Simulation summary

* H interstitial in amorphous In-Ga-Zn-O (In:Ga:Zn = 1:3:2), charge state -1, H bonded to two Zn atoms (1.69 and 2.06 Å), closest O 2.79 Å away from H: r²SCAN (remark: a learned potential made the glass; this method's wavenumbers just missed their lab check) frequency of the highest harmonic H mode 1294 cm^-1, H Bader charge -0.49 e
* cubic InSb (F-43m, cubic), 1/6[11-2](111) slip, glide-set slip: PBEsol on r2SCAN geometries (remark: not checked against measurements) unstable stacking-fault energy, relaxed only along the normal 887 mJ/m², GSFE at full slip (normal relaxation only) 34.8 mJ/m²
* alpha-quartz SiO2 (P3221), Hf on Si's site next to interstitial H, charge -1, atom: Si with 4 O at 1.63 to 1.67 Å and 1 H at 1.77 Å, 1.8 Å from the defect: r2SCAN ΔSCF (remark: such values missed their lab check; the frozen core may make Si's shifts 10 to 20% too large) Si 2p core-level shift (CLS) referenced to the ideal bulk crystal -1.84 eV, initial-state contribution to the Si 2p core-level shift relative to the perfect crystal -1.51 eV, core-hole screening component of the silicon 2p XPS chemical shift vs. the defect-free crystal -0.33 eV
* (10-10) surface of fluorinated wurtzite-type ZnO, 11.9 F atoms/nm², reaction Zn(OCH3)* + F* + CH3OH(g) → Zn(OCH3)2* + HF(g) at a top Zn atom (originally bonded to 4 F and 1 O), 1.34 nm² supercell: r2SCAN+rVV10 (remark: not checked against measurements; the surface is metastable, as it has a lower form) reaction energy of the ligand's uptake 0.06 eV
* Al-doped HfO2/SiO2/Si(001), O atom (bonded to 2 Si at 1.60 to 1.67 Å with an angle of 137°; 1.6 Å from the defect's centre; 0.2 Å into the Si from the Si/SiO2 interface at the channel's upper face) at a Si dangling bond (backed by two Si and one O) (charge +1; 1.0 Å into the Si from the Si/SiO2 interface at the channel's upper face) in a stack: HSE06 ΔSCF (remark: atoms' shifts narrowly missed their lab check; one small model of the interface; includes this model's interface dipole) O 1s XPS peak shift on the binding-energy scale, measured from the mean position inside the defect-free amorphous SiO2 covering the top of the channel -0.26 eV
* first intermediate in the aqueous cleavage of the Si-Si bond of Si(SiH3)2(OH)-SiH3 (a cluster model of silicon) by F⁻, 1 further explicit water, etchant at 1 mol/L, associative path; at this point: adduct: ωB97M-V/SMD//B3LYP-D4 Si(central)–Si(leaving) Wiberg index 0.95, central Si atomic charge (IAO) 0.55 e, IAO partial charge of the leaving silicon atom 0.37 e, Wiberg bond order of the new Si–F bond 0.14
* bare Rh(111), F atom (bonded to C; F-C 1.38 Å; one of 2 alike) of intact adsorbed hexafluorobutadiene, coverage 1.01 per nm²: r2SCAN ΔSCF on r2SCAN+rVV10 geometries (remark: its lab check passed, but had no case like this) F 1s binding energy (referenced to the Fermi level, calibrated to one measured line) 684.62 eV
* interstitial N at the metastable form of the coincidence interface of RuAl(110) with O-terminated α-quartz SiO2(0001), lowest-energy interstitial site, 1 solute per 1.26 nm², 10:6 surface-cell coincidence, twist 0°, SiO2 strain 1.1% and -1%: r²SCAN (remark: not checked against measurements; an idealized interface, with no sites tried inside the SiO2; the partner has distorted; the clean interface may be only metastable; may not be fully relaxed; the host has moments that may be an artifact; the interface was relaxed in a higher electronic state) E_segr vs interstitial solute in bulk RuAl (<0 = bound) -1.79 eV
* amorphous In-Ga-Zn-O (In:Ga:Zn = 10:1:1), O atom (bonded to 3 In; 3.80 Å from the defect) at an O vacancy holding two H (charge 0; as two H on metals; the missing O was bonded to 2 In, 1 Ga and 1 Zn; nearest metals Ga at 2.2 Å, Zn at 2.2 Å, In at 2.2 Å, In at 2.3 Å and In at 3.6 Å): r²SCAN (remark: such values missed their lab check; a learned potential made the glass) electric quadrupole coupling constant C_Q of the O-17 nucleus 5.76 MHz, quadrupolar asymmetry 0.14
* gas-phase ion-pair formation e⁻ + W(CO)(NH3) → W(NH3)⁻ (as loosely held pieces) + CO⁺ + e⁻: ωB97M-V//ωB97X-D3(BJ) (remark: not checked against measurements; unsure, as CCSD(T) disagrees) thermochemical onset at 0 K 15.55 eV
* neodymium-doped HfO2 in the polar Pca2_1 phase, Nd on 6.25% of cation sites with compensating V_O on 1.56% of O sites, (111) film, 0% biaxial strain, Hf30Nd2O63 SQS cell, single domain, axis 1 = long axis, axis 3 ∥ P (fluorite reference): r²SCAN (remark: not checked against measurements) piezoelectric stress coefficient e33 -1.32 C m⁻², piezoelectric stress coefficient e31 -1.79 C m⁻², piezoelectric stress coefficient e32 -1.49 C m⁻², piezoelectric stress coefficient e15 -0.32 C m⁻², piezoelectric stress coefficient e24 0.58 C m⁻²
* 4H-SiC(0001) slab with every top-layer silicon atom terminated by one hydrogen atom, reaction Si-H* + MoOCl4 → Si-(MoOCl4·H)*, surface cell area 0.98 nm²: r2SCAN+rVV10 (remark: on the hexagonally stacked one of this polytype's two terraces) Bader atomic charge of the Si atom taking part in the reaction, at the transition state 2.83 e, Bader atomic charge of the H atom taking part in the reaction, at the transition state -0.47 e, Bader atomic charge of the Mo atom taking part in the reaction, at the transition state 2.29 e, Bader atomic charge of the O atom taking part in the reaction, at the transition state -0.96 e
* bare W(110) surface, reaction HfCp(NMe2)3 → Hf(C5H5)(NMe2)2* + NMe2* (HfCp(NMe2)3 = (cyclopentadienyl)tris(dimethylamido)hafnium) at a full inhibitor layer of ethanol (bound by EtOH → C2H5O* + ½ H2; 6.7 per nm²), less one molecule per cell,, at a gas pressure of 10 Pa, in a 1.48 nm² simulation cell: transition-state theory on rev-vdW-DF2//r2SCAN+rVV10 (remark: not checked against measurements; a higher saddle may lie on the way; an unconfirmed saddle; its electronic state is in doubt; the reference layer relaxed to a lower form; with estimated vibrations) log10 of the rate constant from the adsorbed state in s⁻¹ at 250 °C -24.9
* bare Ru(0001), tetrakis(tert-butoxo)hafnium adsorbed on a full inhibitor layer of ethanol (bound by EtOH → C2H5O* + ½ H2; 5.7 per nm²), less one molecule per cell,, 1.57 nm² cell: r2SCAN+rVV10 shortest H···H distance between the molecule and an inhibitor 2.20 Å, height of the precursor Hf atom above the topmost heavy atom of the undisturbed layer 3.5 Å, net QTAIM (Bader) charge of the adsorbed species 0.01 e
* gas-phase reaction W(iPr)F5 → WF5 + iPr: r2SCAN-D4//PBE0-D3(BJ) DH_298 (bond dissociation enthalpy) 193.4 kJ/mol
* NS(g) + e⁻ → N(g) + S⁻(g): B2GP-PLYP-D3(BJ)//ωB97X-D3(BJ) (remark: not checked against measurements) thermochemical onset at 0 K 2.65 eV